Calculations on the (001) surface of SmVO3 (space group Pnma) (5.4 Å film) with DFT (PBEsol) yield a mean distance to the nearest neighbour of 1.940 Å, a distance between the film's outermost nuclei of 4.617 Å and a shortest distance between two atoms of 1.783 Å.
Calculations on V$_{2}$W$_{5}$C$_{2}$N$_{5}$ (space group P3m1) with DFT (PBEsol) yield a density of states within about 0.4 eV of the Fermi level of 0.321 states/eV per atom, a shear modulus (Hill average) of 245.2 GPa, a Young's modulus (Hill average) of 607.3 GPa, an elastic constant C11 of 714.7 GPa, an elastic constant C12 of 189.9 GPa and an elastic constant C13 of 207.6 GPa.
With hybrid DFT (HSE06), we obtain for a substitutional N impurity at the O site (next to 2 Sc and 2 Y) in YSc$_{2}$O$_{4}$ (space group Cmcm) (1 out of 24) a substitution energy of 2.24 eV.
With DFT (PBEsol), we obtain for the (11-20) surface of MoNi2Si3 (space group R3m) (7.5 Å film) a density of states within about 0.2 eV of the Fermi level of 0.699 states/eV per atom.